r²SCAN-L run on Ag2Zn5Al (Pbam) finished: electronic DOS in a window of about ±0.4 eV centered on the Fermi energy = 0.278 states/eV per atom
GW (G0W0 from PBEsol) run on GaAl2PAs2 (Imm2), (100) biaxial strain, ε = -1% finished: calculated lowest direct band-gap energy E_dir = 2.333 eV
DFT (LDA) run on Nb2Co3Ir (R-3m) finished: electronic DOS in a window of about ±0.2 eV centered on the Fermi energy = 1.568 states/eV per atom
PET-OMat-S (machine-learned potential) run on MnFe8Pt3 (P2/m) (remark: not the ground state) finished: volume per atom = 13.0 Å3/atom
DFT-PBEsol run on In3Ga3P2As4 (P3m1), (11-20) biaxial strain, ε = +0.8% finished: volume per atom = 24.8 Å3/atom
DFT-r2SCAN run on Ba3Cu2O5 (Immm) finished: lattice parameter along the a axis = 3.802 Å, lattice parameter b = 4.076 Å, unit-cell parameter c = 20.96 Å, density = 6.329 g/cm³, ⟨d_NN⟩ = 2.184 Å
DFT-r2SCAN run on In3GaP3Sb (Cm) finished: R at 589 nm = 36.97 %, real refractive index (589 nm) = 3.970, extinction coefficient k at 589 nm = 0.702, real refractive index (193 nm) = 1.144, extinction coefficient k at 193 nm = 2.496
PBEsol+D3(BJ) run on AgAlSe2O8 (C2/m) (remark: doubtful: it includes the strain energy of another functional's geometry) finished: ΔE_f = -1.08 eV atom⁻¹
WC run on pyrite-type CoPS finished: calculated lowest direct band-gap energy E_dir = 1.447 eV
DFT (LDA) run on VPdCoNi (Pmmm) finished: lowest optical phonon frequency at Γ (imaginary shown as negative) = 60.40 cm^-1
WC run on ZrPo (P63/mmc) finished: lowest optical phonon frequency at Γ (imaginary shown as negative) = 75.37 cm^-1
DFT (LDA) run on HfNbCS (P-3m1) (remark: doubtful: it includes the strain energy of another functional's geometry) finished: total-energy difference E − E(ordered P-6m2) = 6.887 meV atom⁻¹